Calculated properties

## AlN (space group Fm-3m), -3% biaxial strain in the (110) plane, other dimensions held
DFT-r2SCAN results
mean NN distance: 1.956 Å
shortest Al–X distance (X in the first shell): 1.956 Å
distance from Al to its farthest first-shell neighbor: 1.987 Å

## Mg2Zr2Cd (space group I4/mmm), on the lattice of Mg2Zr2Zn
DFT-r2SCAN results
mean NN distance: 3.012 Å
mean distance between the cadmium site and the 12 closest atoms: 3.080 Å

## TaNb<sub>5</sub> (space group Cmmm, orthorhombic), on the lattice of TaMo5
DFT-PBEsol results
mean NN distance: 2.723 Å
mean distance between the niobium site and the 8 closest atoms: 2.729 Å

## Sc<sub>2</sub>GeSe (space group R-3m, rhombohedral), +3.38% shear strain between [0001] and [1-100]
DFT-r2SCAN results
mean NN distance: 2.693 Å
shortest Ge–X distance (X in the first shell): 2.674 Å
distance from Ge to its farthest first-shell neighbor: 2.717 Å

## MgTiO<sub>3</sub> (space group Pnma, orthorhombic), on the lattice of MgSiO3
DFT-r2SCAN results
mean NN distance: 1.868 Å
mean distance between the titanium site and the 6 closest atoms: 1.861 Å

## TiPt4Al3 (space group P4/mmm), on the lattice of TiRh4Al3
DFT-r2SCAN results
mean NN distance: 2.600 Å
mean distance between the platinum site and the 8 closest atoms: 2.605 Å

## LaCuPdIn (space group R3m, rhombohedral), on the lattice of LaPtPdIn
DFT-r2SCAN results
mean NN distance: 2.781 Å
mean distance between the copper site and the 10 closest atoms: 2.958 Å

## Sr<sub>2</sub>SCl<sub>2</sub> (space group P-3m1, trigonal), on the lattice of Ca2SCl2
HSE06+D3 results
mean NN distance: 2.827 Å
mean distance between the strontium site and the 6 closest atoms: 2.868 Å

## LaIr<sub>3</sub>Pt<sub>2</sub> (space group P6/mmm, hexagonal), on the lattice of LaIr3Ni2
DFT-r2SCAN results
mean NN distance: 2.614 Å
mean distance between the platinum site and the 6 closest atoms: 2.528 Å

## CuPbAsO4 (space group P-1), +0.75% biaxial strain in the (001) plane
DFT-r2SCAN results
mean NN distance: 1.811 Å
distance from As to its farthest first-shell neighbor: 1.710 Å

## TiCo<sub>2</sub>Al (space group Fm-3m, cubic), on the lattice of TiAg2Al
DFT-r2SCAN results
remark: doubtful
mean NN distance: 2.773 Å
mean distance between the cobalt site and the 8 closest atoms: 2.773 Å

## ZrFe<sub>4</sub>Au (space group F-43m, cubic), -1.5% biaxial strain in the (001) plane, other dimensions held
DFT-r2SCAN results
mean NN distance: 2.560 Å
shortest Au–X distance (X in the first shell): 2.854 Å
distance from Au to its farthest first-shell neighbor: 2.990 Å

## MgPb<sub>2</sub>HgTe<sub>4</sub> (space group Pm, monoclinic), on the lattice of MgCd2HgTe4
DFT-r2SCAN results
mean NN distance: 3.032 Å
mean distance between the lead site and the 4 closest atoms: 3.216 Å

## BaCa (space group Fd-3m, cubic), on the lattice of BaSr
DFT-r2SCAN results
mean NN distance: 4.274 Å
mean distance between the calcium site and the 8 closest atoms: 4.274 Å

## CaPtAs (space group P-6m2, hexagonal), on the lattice of LaPtAs
DFT-r2SCAN results
mean NN distance: 2.764 Å
mean distance between the calcium site and the 12 closest atoms: 3.250 Å

## LaCuAs (space group P6<sub>3</sub>/mmc, hexagonal), on the lattice of LaAgAs
DFT-r2SCAN results
mean NN distance: 2.815 Å
mean distance between the copper site and the 3 closest atoms: 2.566 Å

## MgVAsO<sub>2</sub>F<sub>8</sub> (space group Cm, monoclinic), on the lattice of MgNbVO2F8
r2SCAN+D3(BJ) results
mean NN distance: 1.747 Å

## BaSrSeSO<sub>8</sub> (space group P3m1, trigonal), +1% biaxial strain in the (10-10) plane, other dimensions held
DFT-r2SCAN results
mean NN distance: 1.742 Å
shortest Se–X distance (X in the first shell): 1.639 Å
distance from Se to its farthest first-shell neighbor: 1.643 Å

## Mg2Cd3Te5 (space group R3m), -3% biaxial strain in the (10-10) plane, other dimensions held
DFT-HSE06 results
mean NN distance: 2.757 Å
shortest Te–X distance (X in the first shell): 2.736 Å
distance from Te to its farthest first-shell neighbor: 2.791 Å

## La3FeBi (space group R3m)
DFT-PBEsol results
remark: doubtful
mean NN distance: 2.705 Å

## Sr2IrGe (space group R3m), on the lattice of Sr2NiGe
DFT-r2SCAN results
mean NN distance: 2.833 Å
mean distance between the iridium site and the 3 closest atoms: 2.438 Å

## In<sub>4</sub>NP<sub>2</sub>As (space group P3m1, trigonal), on the lattice of In4NP2Sb
DFT-r2SCAN results
mean NN distance: 2.465 Å
mean distance between the arsenic site and the 4 closest atoms: 2.638 Å

## In<sub>2</sub>AlP<sub>2</sub>Sb (space group P3m1, trigonal), on the lattice of In2AlP2As
DFT-r2SCAN results
mean NN distance: 2.447 Å
mean distance between the antimony site and the 4 closest atoms: 2.605 Å

## Cs<sub>2</sub>LiScCl<sub>6</sub> (space group P-3m1, trigonal), on the lattice of Cs2LiAlCl6
DFT-r2SCAN results
mean NN distance: 2.711 Å
mean distance between the scandium site and the 6 closest atoms: 2.480 Å